With rev-vdW-DF2, we obtain for monoclinic Ge4SSe3 (Pm) an a of 4.352 angstrom, a b-axis lattice constant of 3.844 angstrom, a lattice parameter c of 10.88 angstrom, a mass density of 5.103 g/cm^3 and a mean nearest-neighbour (NN) spacing of 2.541 angstrom.
With PET-OMat-S (machine-learned potential), we obtain for Nb3CP2 (R32) a lowest q = 0 optical phonon frequency ν_opt (minus sign if imaginary) of 163.2 cm-1.
Calculations on orthorhombic HfMo3N4 (Cmmm) with vdW-DF-C09 yield an average volume per atom of 10.4 A^3/atom.
Calculations on monoclinic Pd3Ru2NiSi3 (Pm) with DFT-PBEsol yield a heat of formation of -0.54 eV atom⁻¹.
Calculations on trigonal GaAlN2 (P3m1) (P3m1 order with 38% unlike pairs) with PET-OMAD-S (machine-learned potential) yield a heat of formation of -1.05 eV atom⁻¹.
Calculations on MgCd2MnS4 (Pm) (+5.4% shear strain between [100] and [001]) with DFT-HSE06 yield a largest atomic spin magnetic moment of 4.461 μ_B.
With PET-MAD-S 1.6 (machine-learned potential), we obtain for rhombohedral Pb2NBr (R-3m) (remark: without LO-TO splitting) a top zone-centre optical mode of 356 cm-1.
With PBE0@PBE, we obtain for orthorhombic InAlPAs (Pmm2) (+1.5% biaxial strain in the (001) plane) a calculated minimum direct band gap of 2.204 eV.
With DFT-HSE06, we obtain for monoclinic CrMnP2S6 (C2) a net magnetic moment μ of 0.80 Bohr magnetons per atom.
Calculations on trigonal WMo7N8 (P3m1) with MACE-MPA-0 (machine-learned potential) yield a lowest q = 0 optical phonon frequency ν_opt (minus sign if imaginary) of 52.26 cm-1.
Calculations on cubic Cd2V2O7 (Fd-3m) (on the lattice of Cd2Ta2O7) with TPSS (remark: doubtful) yield a hole conductivity effective mass (directional harmonic mean) of 0.951 m0.
Experimentally, MgO (Fm-3m) has a Young's modulus of 310 GPa (ceramic, typical value). Experimentally, MgO (periclase, Fm-3m) has a shear modulus of 130.8 GPa (single crystal, 298 K, Hill average from single-crystal moduli). With DFT-r2SCAN, we obtain for MgO (P42/mnm) a Hill shear modulus of 40.68 GPa, a VRH-averaged elastic modulus E of 109.4 GPa, an elastic stiffness c11 of 131.7 GPa, an elastic stiffness c12 of 100.3 GPa and an elastic stiffness c13 of 99.08 GPa.